DFT results

silver aluminum tin selenide (AgAlSnSe4) (space group I-4, #82), substitutional arsenic on the selenium site (As_Se), site fraction 1/20 / DFT-LDA / net spin magnetic moment per cell 1 Bohr magnetons / maximum local spin moment 0.686 Bohr magnetons
strontium stannate (space group Imma, #74), substitutional iron on the tin site (Fe_Sn), site fraction 1/6 / GGA-PBEsol / net spin magnetic moment per cell 4 Bohr magnetons / maximum local spin moment 3.130 Bohr magnetons
cesium gallium bismuth hydride (CsGaBiH) (space group P3m1, #156), neutral interstitial hydrogen (H_i), 36-atom simulation cell / r2SCAN+D4 (remark: doubtful) / net spin magnetic moment per cell 0.250 Bohr magnetons / maximum local spin moment 0.053 Bohr magnetons
stannite copper zinc germanium sulfide, substitutional chromium on the copper site (Cr_Cu), site fraction 1/10 / r2SCAN+rVV10 / net spin magnetic moment per cell 5 Bohr magnetons / maximum local spin moment 3.742 Bohr magnetons
zinc chromium aluminum sulfide (ZnCrAlS4) (space group Imma, #74), neutral aluminum-on-zinc antisite (Al_Zn), 28-atom simulation cell / TASK / net spin magnetic moment per cell 13 Bohr magnetons / maximum local spin moment 3.172 Bohr magnetons
delafossite copper gallium oxide, substitutional manganese on the copper site (Mn_Cu), 14.3% Mn doping / r2SCAN meta-GGA / net spin magnetic moment per cell 4.074 Bohr magnetons / maximum local spin moment 3.625 Bohr magnetons
α-copper(II) orthovanadate (space group P-1, #2), substitutional rhenium on the vanadium site (Re_V), site fraction 1/4 / r2SCAN+rVV10 / net spin magnetic moment per cell 4 Bohr magnetons / maximum local spin moment 0.608 Bohr magnetons
NpOSe (space group P4/nmm, #129), neutral vacant oxygen site (Va_O), 24-atom simulation cell / HSEsol / net spin magnetic moment per cell 26 Bohr magnetons / maximum local spin moment 2.791 Bohr magnetons
lanthanum scandium bismuth oxide (LaScBi2O6) (space group R3, #146), substitutional silicon on the bismuth site (Si_Bi) (site 2 of 2), site fraction 1/6 / SCAN+rVV10 (remark: doubtful) / net spin magnetic moment per cell 0.125 Bohr magnetons / maximum local spin moment 0.009 Bohr magnetons
CsVP2S7 (space group C2, #5), neutral sulfur-on-phosphorus antisite (S_P), 33-atom simulation cell / r2SCAN+D3(BJ) / net spin magnetic moment per cell 5 Bohr magnetons / maximum local spin moment 1.796 Bohr magnetons
CaMn2NAs (space group Cmcm, #63), neutral vacant arsenic site (Va_As), 30-atom simulation cell / GGA-PBEsol (remark: doubtful) / net spin magnetic moment per cell 0.003 Bohr magnetons / maximum local spin moment 2.189 Bohr magnetons
Mn-Ir-Al compound MnIr3Al2 (space group P-3m1, #164), substitutional mercury on the aluminum site (Hg_Al), site fraction 1/12 / r2SCAN+rVV10 (remark: doubtful) / net spin magnetic moment per cell 25.07 Bohr magnetons
ordered Sn0.3125Ge0.4375Si0.25 (space group P3m1, #156), substitutional indium on the tin site (In_Sn) (next to 4 Ge), site fraction 1/15 / HSE06 hybrid DFT (remark: doubtful) / net spin magnetic moment per cell 0.000 Bohr magnetons / maximum local spin moment 0.000 Bohr magnetons
francium potassium nickel fluoride (Fr2KNiF6) (space group I4/mmm, #139), neutral interstitial nickel (Ni_i), 30-atom simulation cell / GGA-PBEsol (remark: doubtful: the moment doesn't fit the electron count, so bands are partly filled on this k-mesh) / net spin magnetic moment per cell 6.382 Bohr magnetons / maximum local spin moment 1.696 Bohr magnetons
GaAl6P4As3 (space group R3m, #160), neutral vacant arsenic site (Va_As) (site 2 of 3), 42-atom simulation cell / DFT-LDA (remark: doubtful: the moment doesn't fit the electron count, so bands are partly filled on this k-mesh) / net spin magnetic moment per cell 0.548 Bohr magnetons / maximum local spin moment 0.047 Bohr magnetons
SiO2 (space group Ibam), Ir substituting for Si (site 1 of 2), 1 in 12 / SCAN+rVV10 / net spin magnetic moment per cell 0.998 Bohr magnetons / maximum local spin moment 0.634 Bohr magnetons
lithium thallium gallium fluoride (LiTl2GaF6) (space group P-3m1, #164), neutral vacant fluorine site (Va_F), 30-atom simulation cell / r2SCAN meta-GGA / net spin magnetic moment per cell 1 Bohr magnetons / maximum local spin moment 0.135 Bohr magnetons
Fe-Co-Ga compound Fe2CoGa (space group P4/mmm, #123), neutral vacant iron site (Va_Fe), 32-atom simulation cell / HSE06 hybrid DFT / net spin magnetic moment per cell 56.69 Bohr magnetons / maximum local spin moment 3.127 Bohr magnetons
cadmium indate (space group I41/amd, #141), substitutional sodium on the cadmium site (Na_Cd), site fraction 1/4 / BLYP / net spin magnetic moment per cell 1 Bohr magnetons / maximum local spin moment 0.110 Bohr magnetons
AlN (space group F-43m), Co substituting for Al, 6.25% Co / BEEF-vdW / net spin magnetic moment per cell 4 Bohr magnetons / maximum local spin moment 2.642 Bohr magnetons
potassium lithium antimonide (K2LiSb) (space group Cmcm, #63), neutral vacant potassium site (Va_K), 32-atom simulation cell / r2SCAN+rVV10 (remark: doubtful: the moment doesn't fit the electron count, so bands are partly filled on this k-mesh) / net spin magnetic moment per cell 0.755 Bohr magnetons / maximum local spin moment 0.143 Bohr magnetons
B-vanadium pentoxide (space group C2/c, #15), substitutional nitrogen on the oxygen site (N_O) (site 1 of 3), 10% N doping / HSE12 / net spin magnetic moment per cell 1 Bohr magnetons / maximum local spin moment 0.787 Bohr magnetons
chalcopyrite-type CuPN2, substitutional molybdenum on the phosphorus site (Mo_P), 25% Mo doping / PBEsol+U+SOC / net spin magnetic moment per cell 0.942 Bohr magnetons / maximum absolute local orbital moment 0.045 Bohr magnetons
lithium strontium arsenide (Li4SrAs2) (space group R-3m, #166), substitutional sulfur on the arsenic site (S_As), site fraction 1/14 / B3PW91 (remark: doubtful) / net spin magnetic moment per cell 1 Bohr magnetons